Calculations on the reaction O-BCl2* + H → O-BCl* + HCl (ligand's removal by a hydrogen atom; following O-H* + BCl3 → O-BCl2* + HCl; the grafted B is bonded to one O of the surface) on α-cristobalite SiO$_2$(101) with 4.9 Q3 silanols (single Si-OH) per nm² (1.63 nm² surface cell) with ωB97M-V//r2SCAN+rVV10 with a CCSD(T) cluster correction (remark: not checked against measurements) yield an adsorption energy before reaction (negative if bound) of 0.01 eV, a reaction energy (from the separated reactants to the separated products) of 0.70 eV, a reaction energy (from the separated reactants to the adsorbed products, before desorption) of 0.38 eV and a desorption energy of the gaseous product of 0.32 eV.
With ωB97M-V//r2SCAN+rVV10, we obtain for the etch step (*Si)2(*SiH)Si(OH) + H2O(g) → (*Si)2Si(OH)2 + *SiH2 (H2O breaking the Si-Si dimer bond) on Si(100)-(2×1), with one OH and one H on each dimer, and every OH on the same side of the row (1.18 nm² cell) (remark: not checked against measurements) an adsorption energy before reaction (negative if bound) of -0.61 eV and a reaction energy (from the separated reactants to the product) of -1.09 eV.
Calculations on the reaction AsH3(g) → AsH2* + H* (dissociative adsorption; AsH2 goes to the Si atom and H to the Ge atom) at two bonded surface atoms (bare Si and bare Ge) on H/Si(110) surface, H-covered everywhere but the reaction site (1.25 nm² surface cell) with HSE06-D3(BJ)//r2SCAN+rVV10 with a CCSD(T) cluster correction (remark: not checked against measurements) yield an adsorption energy before reaction (negative if bound) of -0.83 eV and a reaction energy (from the separated reactants to the product) of -2.22 eV.
With rev-vdW-DF2//r2SCAN+rVV10, we obtain for the reaction N-H* + SiMe3(NMe2) → N-SiMe3* + HNMe2 (first ligand exchange) on β-Si$_3$N$_4$(0001) bearing 6.0 NH$_2$ groups and 6.0 NH groups per nm² (1.50 nm² surface cell) (remark: not checked against measurements) an adsorption energy before reaction (negative if bound) of -0.46 eV, a reaction energy (from the separated reactants to the separated products) of -0.32 eV, a reaction energy (from the separated reactants to the adsorbed products, before desorption) of -0.62 eV and a desorption energy of the gaseous product of 0.30 eV.